Compound	Space group	Case	Method	Remark	Result
C26H34N4	P-1	at 1 GPa	r²SCAN+D3(BJ)	doubtful: the cell isn't fully relaxed	hole mass (harmonic mean over directions) 1.459 m_e
PdCd	Pm-3m, no. 221	-	PBEsol+SOC	-	density of states within about 0.2 eV of the Fermi level 0.407 states/eV per atom
In3P2As	I-4m2	-	DFT-PBEsol	-	bulk modulus 63 GPa
ScZr2Rh4Zn	R-3m, no. 166	(11-20) biaxial strain, ε = -1.5%	DFT-PBEsol	-	density of states within about 0.2 eV of the Fermi level 0.603 states/eV per atom; energy relative to the unstrained cell 5.572 meV/atom; mean in-plane stress, positive in tension -3.826 GPa